Formula & Space group & Case & Method & Mean distance from Li to its 2 nearest neighbours [Å] \\
\hline
orthorhombic Bi$_2$AgLiCs$_4$ & Amm2 & superlattice, 2/2 stacking & GGA-PBE & 2.774 \\